Calculated properties

Q: What does DFT-r2SCAN give for Ca2Ni2Al (space group C2/c)?
A: The formation enthalpy is -0.3 eV atom⁻¹.

Task: estimate the r2SCAN+U result for Sr2CrUO6 (space group P2_1/c).
Answer: formation enthalpy -3.2 eV atom⁻¹

Task: estimate the DFT-r2SCAN result for Pb12Ta9O20F29 (space group I4/m).
Answer: formation enthalpy -2.9 eV atom⁻¹

Task: estimate the DFT-r2SCAN result for KCu6P2 (space group P4/mmm).
Answer: formation enthalpy -0.2 eV atom⁻¹

Q: What does DFT-r2SCAN give for Y2AuAl (space group P4/mmm)?
A: The formation enthalpy is -0.6 eV atom⁻¹.

Q: What does r2SCAN+U+rVV10 give for CuMn2Br5 (space group Cm)?
A: The formation enthalpy is -0.9 eV atom⁻¹.

Q: What does DFT-r2SCAN give for CaCo2Si2N (space group I4/mmm)?
A: The formation enthalpy is -0.7 eV atom⁻¹.

Q: What does DFT-r2SCAN give for Ni3RhCu2 (space group C2/c)?
A: The formation enthalpy is 0.1 eV atom⁻¹.

Task: estimate the DFT-r2SCAN result for Sc6Cu2Zn (space group Immm).
Answer: formation enthalpy -0.2 eV atom⁻¹

Task: estimate the r2SCAN+rVV10 result for Li3PuCl8 (space group R-3m).
Answer: formation enthalpy -1.9 eV atom⁻¹

Q: What does r2SCAN+rVV10 give for CaAgBi (space group Pnma)?
A: The formation enthalpy is -0.6 eV atom⁻¹.

Task: estimate the DFT-r2SCAN result for LaZn2Al3 (space group C2/m).
Answer: formation enthalpy -0.3 eV atom⁻¹

Task: estimate the r2SCAN+rVV10 result for Hg2RuF6 (space group C2/m).
Answer: formation enthalpy -1.7 eV atom⁻¹

Task: estimate the DFT-r2SCAN result for HfZn2Ga2 (space group Cmcm).
Answer: formation enthalpy -0.3 eV atom⁻¹

Q: What does DFT-r2SCAN give for Er3Rh3Ga8 (space group Immm)?
A: The formation enthalpy is -0.8 eV atom⁻¹.

Task: estimate the r2SCAN+rVV10 result for Cs2AgBaCl5 (space group Cmc2_1).
Answer: formation enthalpy -2.2 eV atom⁻¹